{"formula": "In₅Ga₂P₅As₂", "sg": "R3m", "case": "pressurized to 3 GPa", "xc": "DD-RSH-CAM", "theoretical band-gap energy [eV]": 1.09}
{"formula": "MnNi₅", "sg": "Cmmm", "xc": "DFT (PBEsol)", "E_form [eV per atom]": -0.05}
{"formula": "Ca₃Au₂", "sg": "P3̄m1", "xc": "DFT (PBEsol)", "electron-phonon resistivity at 300 K [micro-ohm cm]": 33.2}
{"formula": "Y3PtAl3Si2", "sg": "P-62m", "xc": "HSE06 hybrid DFT", "V/N [Å³ per atom]": 19.2}
{"formula": "V4Rh", "sg": "C2/m", "xc": "r2SCAN+rVV10", "V/N [Å³ per atom]": 13.1}
{"formula": "hexagonal perovskite CsVCl₃", "xc": "r2SCAN meta-GGA", "remark": "not the ground state", "lowest zone-centre optic mode frequency (negative when imaginary) [1/cm]": 35.05}
{"formula": "Mn₂FeGe", "sg": "P4/mmm", "xc": "vdW-DF-cx", "V/N [Å³ per atom]": 11.8}
{"formula": "Ti₃Mo₃Ge₂Si", "sg": "P6̄2m", "xc": "r2SCAN meta-GGA", "E_form [eV per atom]": -0.55}
{"formula": "NaNiCl3", "sg": "R-3", "xc": "PBEsol+U+SOC", "remark": "doubtful", "electron band mass [m_e]": 5.25}
{"formula": "Rb₂NbCl₃F", "sg": "Immm", "xc": "HSE06 hybrid DFT", "DOS within ~0.2 eV of E_F [states/eV per atom]": 0.237}
{"formula": "BeCdGe₂As₄", "sg": "I4̄", "xc": "r2SCAN meta-GGA", "second-order elastic constant C13 [GPa]": 49.52, "second-order elastic constant C33 [GPa]": 108.9, "second-order elastic constant C44 [GPa]": 53.13, "Poisson's ratio (Hill)": 0.248, "longitudinal acoustic velocity (polycrystalline average) [km/s]": 4.876, "polycrystalline shear wave velocity [km/s]": 2.823}
{"formula": "Sr₄Ga₆O₁₂Te", "sg": "I4̄3m", "xc": "MACE-MPA-0 (machine-learned potential)", "remark": "without LO-TO splitting", "ω_max(Γ) [1/cm]": 745}